DFT results

formula & space group & system & functional & remark & ionization potential [eV] \\
\hline
Mo$_2$SSe$_2$Te & - & 2D sheet & LDA & doubtful & 5.21 \\
As$_3$BiS$_6$ & P2$_1$/m, #11 & 2D sheet, number of layers: 2 & N12 & - & 5.02 \\
(11$\bar{2}$0) BrF$_2$Rb surface & R$\bar{3}$m, #166 & 9.1 Å thin film & N12 & - & 5.89 \\
(010) Ga$_2$In$_3$P$_3$Sb$_2$ surface & Cm, #8 & 8.4 Å thin film & r²SCAN & - & 5.19 \\
FrGaSSe & P-1 & (100) surface, 16.6 Å film & HSE06 & - & 5.76 \\
(100) GaIn$_2$P$_2$Sb surface & I$\bar{4}$m2, #119 & 4.2 Å thin film & r²SCAN & - & 4.70 \\
(110) Cs$_2$F$_6$Ti surface & Fm$\bar{3}$m, #225 & 9.5 Å thin film & r²SCAN & - & 8.68 \\
(100) ordered In$_{0.5}$Al$_{0.5}$S surface & I4/mcm, #140 & 3.9 Å thin film & r²SCAN & - & 5.79 \\
CrCu$_2$Se$_4$ & - & substitutional Ga impurity at the Cu site (Ga$_{Cu}$) in a sheet, 1 of 8 replaced & HISS & doubtful & 6.05 \\
(001) BiCa$_2$Na$_3$O$_6$ surface & Fddd, #70 & 14.9 Å thin film & r²SCAN & - & 4.35 \\
O$_2$Si & - & (10$\bar{1}$1) surface slab, thickness ≈ 14 Å, S substituted for the outermost O & r²SCAN & - & 6.70 \\
(010) ordered AgTe$_{0.5}$S$_{1.5}$ surface & Cc, #9 & 5.7 Å thin film & HSE06 & - & 5.96 \\